When the (100) surface of SrRuZnP [P4/nmm] (11.8 Å film) is calculated with PBEsol, the surface energy is 0.9 J/m².
When the (100) C2TaZr surface [P4/nmm] (9.6 Å thick) is calculated with HSE06 (remark: doubtful: it includes the strain energy of another functional's geometry), the surface energy is 3.5 J/m².
When the (100) surface of IrCo5Ni [I4mm] (5.1 Å film) is calculated with HSE06 (remark: doubtful: it includes the strain energy of another functional's geometry), the surface energy is 2.1 J/m².
When the (11-20) surface of MgPbF6 [R-3] (8.0 Å film) is calculated with PET-OMat-S (machine-learned potential), the surface energy is 0.7 J/m².
We ran PBEsol on the (100) As4GeSnZn2 surface [I-4] (5.7 Å thick) and found that its surface energy is 0.7 J/m².
We ran HSE06 on the (010) CuGe2Mg2Ni surface [Ibam] (6.2 Å thick) (remark: doubtful: it includes the strain energy of another functional's geometry) and found that its surface energy is 0.9 J/m².
We ran EAM (force field) on the (110) AgAu4Ni surface [P4/mmm] (8.1 Å thick) and found that its surface energy is 1.1 J/m².
We ran r2SCAN on the (100) As2CoLaNi surface [I-4m2] (4.1 Å thick) (remark: doubtful: it includes the strain energy of another functional's geometry) and found that its surface energy is 1.0 J/m².